Simulation summary

LaPd2Al3 in P6/mmm; DFT (PBEsol); net spin moment 0.00 Bohr magnetons per atom
BaGe2 in Imma; DFT (r2SCAN); net spin moment 0.00 Bohr magnetons per atom
Ni4TeSe3 in Pmm2; DFT (r2SCAN); net spin moment 0.00 Bohr magnetons per atom
Ga6Te7I4 in Imm2; DFT (r2SCAN); net spin moment 0.00 Bohr magnetons per atom